Compound & Space group & System & Method & Remark & Result \\
\hline
h-boron nitride & - & complex formed by the nitrogen vacancy and magnesium substituting for boron, at the measured lattice, charge -1, spin 1/2, about Cs symmetry, nucleus: B with 3 N at 1.43 Å, 2.42 Å from the atom with the most spin & hybrid DFT (HSE06) & in a test radical the isotropic part was over 25% off the all-electron value & smallest-magnitude principal value of the ¹¹B hyperfine tensor 0.06 MHz; boron-11 HFC principal value (second largest in magnitude) 1.29 MHz; largest-magnitude principal value of the ¹¹B hyperfine tensor 9.91 MHz; core contribution to A$_{iso}$(¹¹B) -5.23 MHz \\
(010) YF$_3$ surface & - & ligand transfer F* + HCl → Cl* + HF, which hands Cl to a top Y atom (originally bonded to 8 F), 1.66 nm² supercell & r2SCAN+rVV10 & this method missed its lab check on barriers; a lower path may exist; a more strongly bound state lies off this path & overall activation energy with desorption included, taken as the largest climb from any state to a later one 0.64 eV \\
2H-MoSe2 (P63/mmc) with Te on 6.25% of the Se sites (2.0×10²¹ cm⁻³) & - & bulk layered crystal, periodic array of neutral dopants, at the undoped r2SCAN+rVV10 lattice & r2SCAN+rVV10 & not checked against measurements & average relative lattice constant change expected on relaxing the supercell 0.577 %; stress-free strain along c 0.949 %; stress-free strain perpendicular to c 0.391 %; linear lattice strain per unit dopant concentration 2.86 Å³; calculated strain-induced band-gap shift (dopant lattice strain only) 0.041 eV \\
baddeleyite-type hafnia & - & iron at an interstitial site, M$_{tot}$ = 2 μ_B at q = 0, M$_{tot}$ = 1 μ_B at q = -1 & HISS & this method missed its lab check & (0/-) thermodynamic transition level above the valence band edge 6.00 eV; (0/-) thermodynamic transition level below the conduction band edge 0.58 eV \\
monolayer PtSSe on monolayer HfS$_2$, Se-Pt-S from the bottom, in AbC AbC stacking & - & bottom-up stacking notation, uppercase anions, strained into a commensurate 1×1 cell & DFT (LDA) & not checked against measurements & energy of the valence band top measured from the vacuum level above -6.500 eV; E$_{CBM}$ − E$_{vac}$ (top side) -6.111 eV \\
amorphous InGaZnO$_4$ surface with 6.9 OH groups per nm² & - & band of the O-H stretch of weakly hydrogen-bonded OH bonded to Ga and In (one mode per cell) at the reacting site after the step O-SiH2(NEt2)* + H2O → O-SiH2(OH)* + HNEt2 (earlier: SiH2(NEt2)2 binds at O-H and loses NEt2 as HNEt2), 1.2 nm² surface cell & DFT (PBEsol) & not checked against measurements; one small patch, and a learned potential made the glass; the product may have lower forms & infrared band strength per cell for out-of-plane polarisation 33 km/mol \\
tetragonal tungsten disilicide & I4/mmm, No. 139 & freestanding NW (wire axis ∥ [100], D = 2.04 nm), 78-atom W$_{26}$Si$_{52}$ repeat unit, axial transport at 300 K & PBEsol on rescaled r2SCAN geometries & not checked against measurements; functionals differ widely on its moments; its moments gain little, and may vanish with more k-points & ballistic Landauer conductance 14.5 G₀; area-normalized ballistic conductance 0.346 ×10¹⁵ S/m²; (G$_{bal}$/A)/(G$_{bal}$/A)_bulk 2.55; conductivity normalised by its bulk value at the same constant τ 0.973 \\
gas-phase dissociation MnCp(CO)(OH2) → Mn(CO)(OH2) + Cp & - & - & B2GP-PLYP-D3(BJ)//ωB97X-D3(BJ) & not checked against measurements; a ground state's spin is unsure; spin-contaminated & bond dissociation energy D_0 3.56 eV \\
amorphous 5:1:6 indium-gallium-zinc oxide & - & In atom (bonded to 4 O; to 5 O without the defect; 2.33 Å from the defect) at an O vacancy with one H 3.2 Å away (charge -1; as H on metal; the missing O was bonded to 1 In, 1 Ga and 1 Zn; the metals nearest to the vacant site are In at 1.7 Å, In at 2.0 Å, In at 2.3 Å, Zn at 2.3 Å and Zn at 3.7 Å) & HSE06 on r2SCAN geometries & such values missed their lab check, which had only other elements; a learned potential made the glass; the structure isn't a minimum in HSE06; metals trap two of the electrons, and in HSE06 such forms are almost never as stable as charge +1 & ¹¹⁵In NQCC (C_Q) 229 MHz \\
Ir(MeCp)(cod) adsorbed on Ir(211) precovered with 7.7 NH per nm² & - & 1.82 nm² cell, cod: 1,5-cyclooctadiene & r2SCAN+rVV10//rev-vdW-DF2 & the same calculation in rev-vdW-DF2 missed its lab check on clean surfaces & E$_{ad}$ (negative = bound) -1.27 eV \\
a-Ga-Zn-O (cation ratio Ga:Zn = 2:1) & - & O atom (neighbours Ga at 1.85 Å (which has 4 O), Ga at 1.86 Å (4 O), Ga at 1.93 Å (3 O); 3.13 Å from the defect) at an O vacancy (charge 0; the missing O was bonded to 3 Ga; nearest metals Ga at 1.4 Å, Ga at 1.6 Å, Ga at 2.3 Å, Ga at 3.4 Å and Zn at 3.4 Å) & r2SCAN with half a core hole & such values missed their lab check; a learned potential made the glass & oxygen K-edge absorption threshold shift ΔE relative to the same atom in the absence of the defect -0.46 eV; ΔE$_{centroid}$ (O K-edge XAS, relative to the same atom without the defect) -0.11 eV \\
an extra Ca atom in amorphous Zn2SiO4 & - & Fermi level at mid-gap & r2SCAN+rVV10 on r2SCAN geometries & not checked against measurements; a learned potential made the glass & energetically favoured charge state 2 e \\
the gas-phase dissociative ionization e⁻ + Al(CH2Ph)Cl2 → Al(CH2Ph)Cl + Cl⁺ + 2 e⁻ & - & - & CCSD(T)//ωB97X-D3(BJ) & not checked against measurements & E$_{th}$ (thermochemical, 0 K) 17.98 eV \\
reaction Cu(iPr-amd)* → Cu* + iPr-amd* on Al-terminated θ-CuAl2(001) precovered with 1.1 iPr-amd per nm² & - & 1.83 nm² cell, iPr-amd: N,N'-diisopropylacetamidinate & rev-vdW-DF2 & this method missed its lab check on clean surfaces' barriers; the barrier may be too high, as the path starts above the reactants' lowest state; the saddle has no imaginary mode on a rigid slab; the surface itself rearranges; the layer rearranges into a higher form than its reference, and a lower one may exist & reaction barrier measured from the adsorbed reactant 1.10 eV; E$_a$,app (from the gas-phase reactant) -3.32 eV; transition-state energy relative to that on the clean surface, both referenced to the gas phase 0.38 eV \\
tetragonal BTO & P4mm, No. 99 & tetragonal perovskite, uniaxial tension along [111], other stresses relaxed & DFT (r2SCAN) & in r2SCAN the structure is unstable, or nearly so, even before it's strained & transverse strain along [1-10] at 1% tensile strain 1.1 %; transverse strain along [1-10] at 1.38% tensile strain 1.1 %; transverse strain along [1-10] at 1.75% tensile strain 1.0 %; transverse strain along [1-10] at 2.5% tensile strain 1.0 %; transverse strain along [1-10] at 5% tensile strain 0.9 %; transverse strain along [1-10] at 7.5% tensile strain 1.0 % \\
gas-phase ligand exchange NbH3Cp2 + SiH2Cl2 → NbH2Cp2Cl + SiH3Cl & - & - & transition-state theory with Eckart tunneling on r2SCAN-D4//ωB97X-D3(BJ) & not checked against measurements; part of the path wasn't followed, so the barrier may be higher & log10(k$_∞$/cm³ molecule⁻¹ s⁻¹) at 100 °C -28.0; log10(k$_∞$/cm³ molecule⁻¹ s⁻¹) at 200 °C -25.2; log10(k$_∞$/cm³ molecule⁻¹ s⁻¹) at 300 °C -23.3; log10(k$_∞$/cm³ molecule⁻¹ s⁻¹) at 400 °C -22.0 \\